First-principles data

bixbyite In2O3, V_In-Mo_In complex, on the In site with 6 O neighbours at a mean 2.18 Å and the In site with 6 O neighbours at a mean 2.19 Å, net spin 1 μB at charge +1 and 0 μB at charge 0
functional: DFT (r2SCAN)
remark: one charge is never the lowest (negative U); the host also self-traps holes; such energies were too low in their lab check
vertical photoionization energy (hole release from charge +1): 1.24 eV

tetragonal SrTiO3 (I4/mcm), Os on Ti's site, net spin 2 μB at charge 0 and 1 μB at charge -1
functional: HISS
remark: depends on the cell's size; may include a distortion of the host itself; such values missed their lab check
vertical photoionization energy (electron release from charge -1): 1.45 eV
vertical emission energy if radiative (hole capture at charge -1): 2.61 eV

anatase TiO2, Cr_Ti center, net spin 1 μB at charge +3 and 2 μB at charge +2
functional: hybrid DFT (HSE06)
remark: the same atoms are lower as another defect; the spin is unsure; the host also self-traps holes; such energies were too low in their lab check
vertical photoionization energy (hole release from charge +3): 1.85 eV

4H-SiC, V_C-Ge_Si complex, on the hexagonal site of Si and the quasi-cubic site of C, net spin 0 μB at charge 0 and 1 μB at charge -1, in a metastable form at charge -1
functional: DFT (r2SCAN)
remark: such energies were too low in their lab check
vertical photoionization energy (electron release from charge -1): 0.94 eV
vertical emission energy if radiative (hole capture at charge -1): 1.67 eV

diamond cubic Si (Fd-3m), O_i-N_i complex, net spin 1 μB at charge 0 and 0 μB at charge -1
functional: DD-r2SCAN
remark: one charge is never the lowest (negative U); such values missed their lab check
vertical photoionization energy (electron release from charge -1): 0.34 eV
vertical emission energy if radiative (hole capture at charge -1): 0.81 eV

monoclinic HfO2 (P21/c), Fe_i center, net spin 2 μB at charge 0 and 1 μB at charge -1
functional: HISS
remark: such values missed their lab check
vertical photoionization energy (electron release from charge -1): 1.42 eV

alpha-quartz SiO2 (P3221), vacancy of Si next to interstitial H, net spin 0 μB at charge -1 and 1 μB at charge -2
functional: HISS
remark: a lower electronic state was found; one charge is never the lowest (negative U); such values missed their lab check
vertical photoionization energy (electron release from charge -2): 7.54 eV
vertical emission energy if radiative (hole capture at charge -2): 1.43 eV

cubic Sc2O3, Zr_Sc center, on the Sc site with 6 O neighbours at a mean 2.12 Å, net spin 1 μB at charge 0 and 0 μB at charge -1
functional: DD-r2SCAN
remark: one charge is never the lowest (negative U); such values missed their lab check
vertical photoionization energy (electron release from charge -1): 1.97 eV
vertical emission energy if radiative (hole capture at charge -1): 4.74 eV

InGaZnO4 (P2/m), Li on Zn's site next to Li on Zn's site, with its cations ordered, net spin 1 μB at charge -1 and 0 μB at charge -2
functional: DFT (r2SCAN)
remark: the pair isn't bound at some charges; such energies were too low in their lab check
vertical photoionization energy (hole release from charge -1): 1.76 eV

hexagonal GeO2, V_O center, net spin 0 μB at charge +2 and 1 μB at charge +1
functional: DD-r2SCAN
remark: one charge is never the lowest (negative U); an unsure charge correction; such values missed their lab check
vertical photoionization energy (electron release from charge +1): 5.85 eV
vertical emission energy if radiative (hole capture at charge +1): 1.97 eV

HfZrO4 (Pc), V_O-V_O complex, on the O site with 2 Hf + 1 Zr neighbours at a mean 2.11 Å and the O site with 2 Hf + 2 Zr neighbours at a mean 2.19 Å, net spin 0 μB at charge -2 and 1 μB at charge -3
functional: DFT (r2SCAN)
remark: one charge is never the lowest (negative U); one charge would lose its carrier to a band; such energies were too low in their lab check
vertical photoionization energy (electron release from charge -3): 0.76 eV

monoclinic ZrO2 (P21/c), N_i center, net spin 0 μB at charge -1 and 1 μB at charge -2
functional: hybrid DFT (HSE06)
remark: a lower electronic state was found; one charge is never the lowest (negative U); such energies were too low in their lab check
vertical photoionization energy (electron release from charge -2): 4.00 eV

α-Al2O3, H_i-Ga_Al complex, net spin 1 μB at charge -2 and 0 μB at charge -3, in a metastable form at charge -2
functional: HISS
remark: it has rearranged away from the named sites; the pair isn't bound at some charges; such values missed their lab check
vertical photoionization energy (electron release from charge -3): 3.48 eV
vertical emission energy if radiative (hole capture at charge -3): 5.97 eV

rhombohedral LaAlO3 (R-3c), interstitial H, net spin 1 μB at charge 0 and 0 μB at charge -1
functional: DFT (r2SCAN)
remark: one charge is never the lowest (negative U); such energies were too low in their lab check
vertical photoionization energy (electron release from charge -1): 3.16 eV
vertical emission energy if radiative (hole capture at charge -1): 1.23 eV

beta-Ga2O3 (C2/m), Br on O's site, on the O site with 3 Ga neighbours at a mean 1.91 Å, net spin 0 μB at charge +3 and 1 μB at charge +2
functional: DD-r2SCAN
remark: one charge is never the lowest (negative U); the host also self-traps holes; such values missed their lab check
vertical photoionization energy (hole release from charge +3): 3.97 eV

h-BN (P63/mmc), O_N center, net spin 0 μB at charge +1 and 1 μB at charge 0
functional: HISS
remark: such values missed their lab check
vertical photoionization energy (electron release from charge 0): 2.63 eV
vertical emission energy if radiative (hole capture at charge 0): 3.63 eV

cubic Y2O3, Hf_Y center, on the Y site with 6 O neighbours at a mean 2.28 Å, net spin 0 μB at charge +1 and 1 μB at charge 0, in a metastable form at charge +1
functional: DD-r2SCAN
remark: such values missed their lab check
vertical photoionization energy (electron release from charge 0): 2.32 eV

diamond-cubic Ge, F_i-S_Ge complex, net spin 1 μB at charge 0 and 0 μB at charge -1
functional: HISS
remark: one charge is never the lowest (negative U); it has rearranged away from the named sites; such values missed their lab check
vertical photoionization energy (electron release from charge -1): 0.71 eV
vertical emission energy if radiative (hole capture at charge -1): 0.35 eV

wurtzite AlN (P63mc), As on Al's site, net spin 0 μB at charge 0 and 1 μB at charge -1
functional: DFT (r2SCAN)
remark: one charge is never the lowest (negative U); such energies were too low in their lab check
vertical photoionization energy (electron release from charge -1): 2.42 eV
vertical emission energy if radiative (hole capture at charge -1): 2.49 eV

zinc-blende ZnSe (F-43m), vacancy of Se, net spin 0 μB at charge +2 and 1 μB at charge +1
functional: hybrid DFT (HSE06)
remark: one charge is never the lowest (negative U); such energies were too low in their lab check
vertical photoionization energy (electron release from charge +1): 1.58 eV
vertical emission energy if radiative (hole capture at charge +1): 0.84 eV

rutile SnO2 (P42/mnm), Pd on Sn's site, net spin 0 μB at charge 0 and 1 μB at charge -1
functional: DFT (r2SCAN)
remark: one charge would lose its carrier to a band; such energies were too low in their lab check
vertical photoionization energy (electron release from charge -1): 0.56 eV
vertical emission energy if radiative (hole capture at charge -1): 1.22 eV

cubic ZnS, P_S center, net spin 0 μB at charge +1 and 1 μB at charge 0
functional: DFT (r2SCAN)
remark: the spin is unsure; one charge would lose its carrier to a band; such energies were too low in their lab check
vertical photoionization energy (hole release from charge +1): 2.68 eV